Simulation summary

According to DFT (PBEsol), Ga<sub>3</sub>Al<sub>2</sub>As<sub>4</sub>Sb (space group R3m) (ε<sub>biax</sub> = +2.4% in the (0001) plane, all other strains zero) has an energy relative to the unstrained cell of 12.88 meV/atom and a mean in-plane stress, positive in tension of 3.499 GPa. At the CHGNet 0.3.0+D3(BJ) (machine-learned potential) level, Zn<sub>2</sub>SSe (space group P-4m2) (+1.5% equibiaxial strain in (001)) shows an energy relative to the unstrained cell of 1.213 meV/atom and a mean in-plane stress, positive in tension of 0.751 GPa. At the r2SCAN meta-GGA level, W<sub>2</sub>Si<sub>3</sub>C<sub>5</sub> (space group I-4m2) (-1% equibiaxial strain in (001)) shows an energy relative to the unstrained cell of 2.956 meV/atom and a mean in-plane stress, positive in tension of -3.993 GPa. According to MEAM (force field), Mn2FeCo (space group Pmm2) (+1% uniaxial strain along [001]) has an energy relative to the unstrained cell of 0.512 meV/atom and a uniaxial stress, positive in tension of 1.407 GPa. At the PET-MAD-S 1.6 (machine-learned potential) level, Cu<sub>6</sub>TaNbTe<sub>8</sub> (space group P-42m) (ε<sub>biax</sub> = +1.6% in the (110) plane, all other strains zero) shows an energy relative to the unstrained cell of 3.374 meV/atom and a mean in-plane stress, positive in tension of 1.200 GPa. At the DFT (PBEsol) level, Cd<sub>5</sub>SeTe<sub>4</sub> (space group R3m) (-0.8% equibiaxial strain in (0001)) shows an energy relative to the unstrained cell of 1.172 meV/atom and a mean in-plane stress, positive in tension of -0.601 GPa. According to PET-OMat-S (machine-learned potential), YSc2InN4 (space group P2/m) (+1.5% shear strain between [100] and [010]) has an energy relative to the unstrained cell of 1.057 meV/atom and a shear stress of 1.753 GPa. According to PBE+D3(BJ), HfGeTe<sub>4</sub> (space group Cmc2<sub>1</sub>) (+1.5% equibiaxial strain in (010)) has an energy relative to the unstrained cell of 3.004 meV/atom and a mean in-plane stress, positive in tension of 1.236 GPa. At the RPBE level, LuIn<sub>2</sub>Ga (space group P4/mmm) (ε_[100] = -0.8%, uniaxial) (remark: doubtful) shows an energy relative to the unstrained cell of 0.320 meV/atom. According to DFT-LDA, Ga<sub>3</sub>AlO<sub>6</sub> (space group Cm) (ε_[001] = +1%, uniaxial) has an energy relative to the unstrained cell of 0.735 meV/atom and a uniaxial stress, positive in tension of 2.352 GPa. According to DFT (PBE), BaSrAl8 (space group Cmmm) (-0.8% uniaxial strain along [100]) has an energy relative to the unstrained cell of 0.440 meV/atom and a uniaxial stress, positive in tension of -0.751 GPa. According to PBE+D3(BJ), W<sub>4</sub>Se<sub>7</sub>Te (space group P3m1) (-2.4% equibiaxial strain in (0001)) has an energy relative to the unstrained cell of 17.35 meV/atom and a mean in-plane stress, positive in tension of -5.938 GPa. At the MACE-MPA-0 (machine-learned potential) level, ZnWO4 (space group P2/c) (+1% biaxial strain in the (001) plane, other dimensions held) shows an energy relative to the unstrained cell of 2.000 meV/atom and a mean in-plane stress, positive in tension of 2.666 GPa. At the DFT (PBE) level, Zr2NbO6 (space group P-3m1) (+2% biaxial strain in the (0001) plane) (remark: doubtful) shows an energy relative to the unstrained cell of 6.708 meV/atom. According to GFN1-xTB (tight binding), HfGeSi<sub>4</sub>N<sub>8</sub> (space group Pm) (+1.2% equibiaxial strain in (001)) has an energy relative to the unstrained cell of 2.616 meV/atom and a mean in-plane stress, positive in tension of 2.800 GPa. At the CHGNet 0.3.0 (machine-learned potential) level, CuAu-ordered InGaSb<sub>2</sub> (applied [110]–[001] shear of +1.8%) shows an energy relative to the unstrained cell of -0.061 meV/atom and a shear stress of -0.028 GPa. At the DFT (PBEsol) level, LiNbO3 (space group Pna21) (+2.4% biaxial strain in the (001) plane, other dimensions held) shows an energy relative to the unstrained cell of 8.755 meV/atom and a mean in-plane stress, positive in tension of 5.742 GPa. At the PET-OMAD-S+D3(BJ) (machine-learned potential) level, Hg<sub>4</sub>GeS<sub>6</sub> (space group Cc) (-1.5% equibiaxial strain in (001)) shows an energy relative to the unstrained cell of 2.500 meV/atom and a mean in-plane stress, positive in tension of -1.219 GPa. According to PET-OMat-S (machine-learned potential), GeSiN2O (space group Cm) (-3% uniaxial strain along [100]) has an energy relative to the unstrained cell of 6.061 meV/atom and a uniaxial stress, positive in tension of -5.384 GPa. According to rigid-ion Morse (force field), GeSi<sub>2</sub>O<sub>6</sub> (space group C2) (under uniaxial strain of -2.4% in the [001] direction, other dimensions fixed) has an energy relative to the unstrained cell of 2.081 meV/atom and a uniaxial stress, positive in tension of -2.080 GPa. At the LAK level, a 2D sheet of PbSnO<sub>2</sub> (+2% equibiaxial in-plane strain) shows an energy relative to the unstrained cell of 4.710 meV/atom and a mean in-plane stress, positive in tension of 1.288 N/m. According to MACE-MPA-0 (machine-learned potential), WMoN<sub>2</sub> (space group P-3m1) (ε<sub>biax</sub> = +2% in the (10-10) plane, all other strains zero) has an energy relative to the unstrained cell of 24.55 meV/atom and a mean in-plane stress, positive in tension of 18.51 GPa. At the DFT (PBE) level, alpha-Si<sub>3</sub>N<sub>4</sub> (+1.6% equibiaxial strain in (10-10)) shows an energy relative to the unstrained cell of 7.456 meV/atom and a mean in-plane stress, positive in tension of 6.985 GPa. According to PET-OMAD-S (machine-learned potential), Ga<sub>3</sub>AlAs<sub>4</sub> (space group Pmm2) (-1% equibiaxial strain in (100)) has an energy relative to the unstrained cell of 1.928 meV/atom and a mean in-plane stress, positive in tension of -1.375 GPa.